DFT results

- GeTe2 (space group I-42d): rev-vdW-DF2 volume per atom 32.9 Å³ per atom